First-principles data

compound	case	functional	theoretical band gap [eV]	measured
wurtzite MgSe	-1% equibiaxial strain in (0001)	HSE	3.72	unstrained MgSe (zincblende, F-43m): band gap 4.0 eV